Simulation summary

compound	space group	case	functional	remark	Hf-177 isotropic HFCC [MHz]	dipolar ¹⁷⁷Hf hyperfine coupling constant T (A∥ = a_iso + 2T) [MHz]
hafnia	Pca2_1	complex formed by a vacant O site and substitutional La on the Hf site (Va_O–La_Hf), charge 0, spin 1/2, on the O site with 3 Hf at a mean 2.10 Å, about C1 symmetry, nucleus: Hf with 6 O at 2.03 to 2.21 Å, 3.57 Å from the atom with the most spin	PBEsol on HSE06 geometries	hardly checked against measurements for such a metal; the electron may be partly the host's own; the orbital term is left out, and may be large; the isotropic part lacks core polarization	76.5	9.76